With B2GP-PLYP-D3(BJ)//ωB97X-D3(BJ), we obtain for gaseous Mo(NCMe)2⁻ (quartet, anion of: bis(acetonitrile)molybdenum) an electronic energy of the doublet relative to the quartet of 0.02 eV.